gaseous Ru(Me-amd), name: (N,N'-dimethylacetamidinato)ruthenium
functional: ωB97M-V//ωB97X-D3(BJ)
remark: a ground state's spin is unsure; not a one-electron transition, so may not be a spectrum's first strong band
Ru 4d contribution to the hole orbital after ionisation without geometry relaxation: 66 %
N 2p contribution to the hole orbital after ionisation without geometry relaxation: 18 %
N 2s contribution to the hole orbital after ionisation without geometry relaxation: 6 %
ionized-orbital character not attributable to occupied free-atom shells (vertical ionization): 7 %
root-mean-square (RMS) radius of the orbital from which the electron is removed in vertical ionization: 1.6 Å